Computed values

intermetallic Sc4RuZn (P4/mmm), neutral Ru-on-Sc antisite defect (RuSc) (4-fold site), pure-element reservoirs, 24-atom supercell; r2SCAN; formation energy 0.36 eV
Ni8N (nickel nitride) (Fm-3m); r2SCAN; enthalpy of formation 0.08 eV/atom